## amorphous HfO (atomic ratio Hf:O = 33.3:66.7), Si_{O}, averaged over sites, EF = E_VBM, relative to elemental Si and O2 molecules
r2SCAN meta-GGA results
remark: the same calculation in HSE06 failed its lab check; a learned potential made the glass
formation energy (charge +2): 1.66 eV
formation energy (charge +1): 4.77 eV
formation energy (charge 0): 7.65 eV
formation energy (charge -1): 11.34 eV
formation energy (charge -2): 14.93 eV

## amorphous Sb–Te (26 at.% Sb and 74 at.% Te)
r²SCAN+rVV10 results
remark: a learned potential made the glass
harmonic heat capacity (100 K): 0.170 J/(g K)
harmonic heat capacity (150 K): 0.184 J/(g K)
harmonic heat capacity (200 K): 0.190 J/(g K)
harmonic heat capacity (250 K): 0.193 J/(g K)
harmonic heat capacity (300 K): 0.194 J/(g K)
harmonic heat capacity (400 K): 0.196 J/(g K)

## amorphous Si3N4, Br_{i}, site-averaged
HSE06 hybrid DFT results
remark: this method missed its lab check in oxides; a learned potential made the glass; only 2 of 6 sites gave a value
vertical level above valence band (charge -1 to 0): 0.44 eV
vertical level below conduction band (charge -1 to 0): 3.74 eV

## amorphous W–Mg–Si (61 at.% W, 12 at.% Mg and 27 at.% Si)
r2SCAN meta-GGA results
remark: a learned potential made the glass
density: 12.821 g/cm³
mean coordination: 12.143
mean bond length: 2.825 Å
formation energy: 0.201 eV/atom